Calculated properties

## SnAuCd (F4̄3m)
r²SCAN results
a-axis length: 6.557 angstrom
calculated density: 10.09 g cm⁻³
mean nearest-neighbour distance: 2.839 angstrom
average bond length from Sn to its 4 closest atoms: 2.839 angstrom

## Zn₁₃Ni (C2/m), (100) facet, 10.4 Å film
r²SCAN results
average DOS within approximately ±0.2 eV of the Fermi level: 0.273 states/eV per atom

## α-dilithium oxide, Pd-on-Li substitution, 1 in 32
PBEsol results
substitution energy E_sub: 5.3 eV

## CuNiSr₂, (101̄0) slab, about 7 Å thick (on the ordered crystal's own axes)
SCAN+rVV10 results
E_vac − EF: 2.9 eV